Computed values

Compound	Space group	Case	experimental value	Theory	Remark	Result
rhombohedral NaCrSe2	R-3m, rhombohedral	-	ordered moment = 2.3 μB (for Cr, neutron diffraction)	DFT-PBEsol	-	highest spin moment of any atom 2.822 μ_B
tetragonal BVS4	I-4, tetragonal	-	-	DFT-PBE	doubtful: it includes the strain energy of another functional's geometry	ΔE_f -0.41 eV/atom
Si5CGe4	R3m	Bi substituting for Si (site 2 of 5), 1 in 15	-	SevenNet-0 (machine-learned potential)	-	ΔE_sub 1.14 eV
monoclinic Nb2Mo3	C2/m, monoclinic	(100) surface plane, 19.4 Å film	-	DFT-r2SCAN	-	near-Fermi-level density of states (DOS, window half-width ≈ 0.2 eV) 0.607 states/eV per atom